{"formula": "cubic V2MoCr", "sg": "Fm-3m, no. 225", "case": "uniaxial [110] strain of +1.5%", "xc": "GGA-PBEsol", "density of states within about 0.2 eV of the Fermi energy [states/eV per atom]": 0.796, "mean magnitude of the group velocity on the Fermi surface [10⁵ m/s]": 5.330}
{"formula": "cubic LaAg", "sg": "Pm-3m, no. 221", "case": "fixed LaIn cell", "xc": "BEEF-vdW", "density of states within about 0.2 eV of the Fermi energy [states/eV per atom]": 1.248, "mean magnitude of the group velocity on the Fermi surface [10⁵ m/s]": 3.700, "direction-averaged Drude plasma frequency [eV]": 4.127, "direction-averaged ρλ [10⁻¹⁶ Ω m²]": 14.15}
{"formula": "trigonal ordered Hf0.5Zr0.5Se1.5Te0.5", "sg": "P3m1, no. 156", "xc": "r²SCAN+D3(BJ)", "density of states within about 0.2 eV of the Fermi energy [states/eV per atom]": 0.135}
{"formula": "hexagonal GaSi5", "sg": "P-6m2, no. 187", "xc": "BLYP", "density of states within about 0.2 eV of the Fermi energy [states/eV per atom]": 0.439}
{"formula": "La2Ni3Ge", "sg": "P-6m2", "case": "+1% biaxial strain in the (0001) plane", "xc": "HISS+SOC", "density of states within about 0.2 eV of the Fermi energy [states/eV per atom]": 0.400, "energy relative to the unstrained structure [meV/atom]": 2.790, "mean biaxial stress (tension positive) [GPa]": 1.876}
{"formula": "tetragonal TiVSi", "sg": "P4/nmm, no. 129", "case": "uniaxial strain ∥ [100]: +2%, transverse dimensions constant", "xc": "AM05", "density of states within about 0.2 eV of the Fermi energy [states/eV per atom]": 0.540, "energy relative to the unstrained structure [meV/atom]": 3.142, "uniaxial stress σ (positive in tension) [GPa]": 3.648}
{"formula": "tetragonal LaPt2Al2", "sg": "I4/mmm, no. 139", "xc": "MS-PBEl", "density of states within about 0.2 eV of the Fermi energy [states/eV per atom]": 0.633}
{"formula": "hexagonal WMoTiC3", "sg": "P-6, no. 174", "xc": "GGA-PBEsol", "density of states within about 0.2 eV of the Fermi energy [states/eV per atom]": 0.708}
{"formula": "rhombohedral PdPt", "sg": "R-3m, no. 166", "xc": "optB86b-vdW", "density of states within about 0.2 eV of the Fermi energy [states/eV per atom]": 1.916, "mean magnitude of the group velocity on the Fermi surface [10⁵ m/s]": 3.358}
{"formula": "Hf2ZrGa3", "sg": "Cmmm", "xc": "HISS", "density of states within about 0.2 eV of the Fermi energy [states/eV per atom]": 0.475}
{"formula": "cubic chromium monogermanide", "sg": "P213, no. 198", "xc": "rev-vdW-DF2", "density of states within about 0.2 eV of the Fermi energy [states/eV per atom]": 0.990, "spin polarisation near the Fermi level [%]": 40.60, "largest single-site spin moment (m_max) [μ_B]": 0.989}
{"formula": "Zr2AlC", "sg": "R-3m", "xc": "HSEsol", "density of states within about 0.2 eV of the Fermi energy [states/eV per atom]": 0.265, "mean magnitude of the group velocity on the Fermi surface [10⁵ m/s]": 6.376}